DFT results

amorphous Mo30Si45O25, melt-quenched, atoms at rest by PBEsol + Kubo-Greenwood (remark: the same calculation in r2SCAN missed its lab check on glasses; the true value may be far higher, owing to localization; such Si-rich glasses come out far too low; its elements have begun to separate, so it may depend on the cell's size; a learned potential made the glass) => residual resistivity 437 μΩ cm
orthorhombic dinickel silicide (Ni2Si) [Pnma], atomic site-swapping disorder, chemical long-range order 0.51 on a scale from 0 for random to 1 for ordered, stationary atoms, mean over directions by r2SCAN + Kubo-Greenwood on PBEsol geometries (remark: not checked against measurements; the lattice partly rebuilt itself on relaxing; a cell changed shape, which a film might not allow) => residual resistivity 84.3 μΩ cm
a-Al5W, prepared by melt quenching, static atoms by r2SCAN + Kubo-Greenwood on PBEsol geometries (remark: this method missed its lab check on glasses; a learned potential made the glass) => residual resistivity 148 μΩ cm
tetragonal dimolybdenum nitride (Mo2N) [I41/amd], random distribution of molybdenum vacancies, 3.1 defects per 100 lattice sites, i.e. 5% of the Mo sublattice, static lattice, directionally averaged by LDA + Kubo-Greenwood on PBEsol geometries (remark: not checked against measurements; the perfect host distorts too; even the perfect host changes shape in PBEsol, so it may not keep this structure) => residual resistivity 90.1 μΩ cm, residual resistivity per defect concentration 29 μΩ cm per % of sites